DFT results

With BEEF-vdW, we obtain for RuAg3 (P-6m2) (on the lattice of RuRh3) (remark: doubtful) a largest spin moment on one atom of 0.705 μB.
Calculations on monoclinic Ge$_{2}$SO$_{3}$ (P2$_{1}$) with DFT-LDA yield a mean electron mass of 0.42 m_e.
Calculations on orthorhombic ZrNbV$_{2}$N$_{4}$ (Pmm2) with AM05 yield a density of states within about 0.2 eV of the Fermi level of 0.481 states/eV per atom.
With r2SCAN meta-GGA, we obtain for LaZrZnCd (I4/mmm) a density of 7.120 g/cm³, a mean distance to the nearest neighbour of 3.041 Å, a lattice constant a of 5.018 Å, a lattice constant c of 15.11 Å and a mean distance from the La site to its 14 nearest neighbours of 3.467 Å.
With mBEEF, we obtain for tetragonal KSe$_{8}$ (I4/mmm) an energy of formation of -0.05 eV/atom.
With DFT (PBEsol), we obtain for monoclinic Cs$_{3}$RbHFBr$_{2}$ (Pm) (remark: doubtful) a hole mass (harmonic mean over directions) of 1.863 m_e.
Calculations on BaPd3Ga2 (P6/mmm) with DFT-LDA yield a volume of 18.2 Å³/atom.
With r2SCAN+rVV10, we obtain for orthorhombic Mg$_{2}$CdPd$_{3}$Zn$_{2}$ (Immm) a calculated band gap of 0.00 eV.